## Si at the Σ17 (410)[001] symmetric tilt grain boundary in fcc Cu, substitutional (Cu replaced), solute loading 3.79 atoms per nm²
LAK + Landauer transport results
remark: the same calculation in r2SCAN missed its lab check on pure metals' clean boundaries; may not be converged
added area-specific resistance vs. the undoped boundary: 0.19 fΩ m²
AR: 0.323 fΩ m²
R̄: 26.8 %
area-normalised Landauer conductance, G/A: 0.8292 ×10¹⁵ S/m²

## C interstitial at the asymmetric Σ27 (1 -4 1)/(-11 -4 5) grain boundary in bcc Mo (θ = 35.4°), MLIP stability rank 21/67 (rank 1 most stable), solute coverage 0.79 atoms/nm²
r²SCAN + Landauer transport results
remark: this method missed its lab check on pure metals' clean boundaries
added area-specific resistance vs. the undoped boundary: 0.018 fΩ m²
AR: 0.962 fΩ m²
mean probability of electron backscattering into the (1 -4 1) grain for incidence from that grain: 54.3 %
mean probability of electron backscattering into the (-11 -4 5) grain for incidence from that grain: 53.6 %
area-normalised Landauer conductance, G/A: 0.5611 ×10¹⁵ S/m²

## W impurity at the hcp Ru (10-11)[1-210] symmetric tilt GB, substitutional (Ru replaced), solute loading 2.53 atoms per nm²
PBEsol + Landauer transport results
remark: the same calculation in r2SCAN missed its lab check on pure metals' clean boundaries; may not be converged
added area-specific resistance vs. the undoped boundary: 0.072 fΩ m²
AR: 0.355 fΩ m²
R̄: 36.5 %
area-normalised Landauer conductance, G/A: 1.027 ×10¹⁵ S/m²